Calculated properties

compound & space group & case & theory & remark & result \\
\hline
CuAu-I ordered As$_{2}$GaIn & P$\bar{4}$m2 & $\mathrm{Pt_{Ga}}$ defect, total magnetization (μB): 0 for q = +1, 1 for q = 0 & DFT (r2SCAN) & the spin is unsure; such barriers missed their lab check, and real ones can be far lower & classical capture barrier from the configuration-coordinate curves (electron capture at charge +1) 0.07 eV; Marcus capture barrier (electron capture at charge +1) 0.09 eV; Marcus capture barrier (hole capture at charge 0) 0.01 eV \\
monoclinic hafnium(IV) oxide & P2$_{1}$/c & $\mathrm{Br_{O}}$ defect, O site with Hf coordination number 3 and average bond distance 2.08 Å, supercell moment 1 μB for charge 0, 0 μB for charge -1 & DFT (r2SCAN) & one charge would lose its carrier to a band; such barriers missed their lab check, and real ones can be far lower & classical capture barrier from the configuration-coordinate curves (electron capture at charge 0) 0.13 eV \\
monoclinic zirconium(IV) oxide & P2$_{1}$/c & $\mathrm{Li_{Zr}}$ defect, total magnetization (μB): 1 for q = -2, 0 for q = -3 & DFT (r2SCAN) & one charge is never the lowest (negative U); the host also self-traps holes; from an extrapolated curve; such barriers missed their lab check, and real ones can be far lower & classical capture barrier from the configuration-coordinate curves (hole capture at charge -3) 0.01 eV; Marcus capture barrier (hole capture at charge -3) 0.04 eV \\
α-quartz silicon(IV) oxide & P3$_{2}$21 & nearest-neighbor $\mathrm{V_{O}}$–$\mathrm{As_{Si}}$ pair, M$_{tot}$ = 1 μ_B at q = +2, M$_{tot}$ = 0 μ_B at q = +1, metastable state at q = +1 & hybrid DFT (HSE06) & it has rearranged away from the named sites; an unsure charge correction; such barriers missed their lab check, and real ones can be far lower & classical capture barrier from the configuration-coordinate curves (hole capture at charge +1) 0.00 eV; Marcus capture barrier (hole capture at charge +1) 0.01 eV \\